r²SCAN gives orthorhombic WPt3 [Pmmn] a first-neighbor distance r(Pt–Pt) of 2.71 Å and a minimum W–Pt interatomic distance of 2.73 Å. r²SCAN gives monoclinic Y2Ni3Ge2 [C2/m] a small-sphere absorption in water over the 400–700 nm range of 18 μm²/μm³ and a small-sphere absorption in water over the 700–1350 nm range of 6.4 μm²/μm³. r²SCAN gives orthorhombic BaCd2 [Imma] an electronic DOS at the Fermi energy of 0.58 per eV per atom. r²SCAN predicts that hexagonal LaAuAs [P63/mmc] has a Fermi-level DOS projected onto La 5d orbitals (per eV per La atom) of 0.14, a Fermi-level DOS projected onto La 4f orbitals (per eV per La atom) of 0.020, a Fermi-level DOS projected onto Au 5d orbitals (per eV per Au atom) of 0.019, a Fermi-level DOS projected onto As 4s orbitals (per eV per As atom) of 0.014 and a Fermi-level DOS projected onto As 4p orbitals (per eV per As atom) of 0.040. r2SCAN+rVV10 gives Nb2S [P4/nmm] (remark: metallic, and in good metals electrons carry most of the heat) an electronic thermal conductivity at 300 K from the Wiedemann–Franz law (r2SCAN) of 11 W/(m K), a bulk modulus divided by modulus of rigidity of 1.66, a longitudinal sound velocity vL of 5.08 km s⁻¹, a transverse elastic wave velocity vt of 2.94 km s⁻¹, an average sound velocity of 3.26 km s⁻¹, a Debye characteristic temperature of 376 K and a minimum lattice thermal conductivity of 0.92 W/(m K). r²SCAN gives tetragonal CaSc2Cu3 [P4/mmm] a reflectivity at 450 nm of 33 %, a reflectivity at 550 nm of 43 %, a reflectivity at 633 nm of 54 % and a reflectivity at 650 nm of 55 %. r²SCAN predicts that BaCaPt2 [P-6m2] has a plasma energy ħω_p of 1.93 eV, a Fermi velocity vF (rms) of 3.51 ×10⁵ m/s, a product of resistivity and mean free path of 53.4 ×10⁻¹⁶ Ω m², a lowest plasma frequency ωp of 1.80 eV, a maximum Drude plasma frequency of 2.17 eV and a ρ × λ (best axis) of 47.9 ×10⁻¹⁶ Ω m². r²SCAN predicts that tetragonal Zr4ZnSn [P4/mcc] has an atomic volume of 21.6 Å³/atom. r²SCAN predicts that monoclinic Ca2Pt2Sb [C2/c] has an interband part of Im ε(ω) at a photon energy of 3 eV of 11 and an interband part of Im ε(ω) at a photon energy of 5 eV of 7.5. r²SCAN predicts that monoclinic W2Rh2Pt [C2/c] has a number of electrons in occupied 5d states per W atom of 4.9, a W 5d-band center vs. EF (occupied states) of -3.08 eV, a number of electrons in occupied 4d states per Rh atom of 8.2, a Rh 4d-band center vs. EF (occupied states) of -3.28 eV, a number of electrons in occupied 5d states per Pt atom of 8.8 and a Pt 5d-band center vs. EF (occupied states) of -4.38 eV. r²SCAN predicts that tetragonal ScGeSbO6 [P42nm] has a basal-plane hole effective mass of 1.7 mₑ and a mh* along c of 2.0 mₑ. r²SCAN gives monoclinic Y3Au2Ga4 [C2/m] a resistivity–mean free path product along the worst axis of 38.4 ×10⁻¹⁶ Ω m².